Calculated properties

* unsupported (011) nanosheet comprising 8 cationic layers of orthorhombic Pca21-Hf₀.₅Zr₀.₅O₂, clean slab, biaxial strain of +1.5%, polar axis along c, alternating Hf/Zr layers: r2SCAN on r2SCAN+rVV10 geometries (remark: not checked against measurements) energy of the equally strained crystal that it was cut from relative to the bulk monoclinic (P21/c) phase without strain 65.7 meV per cation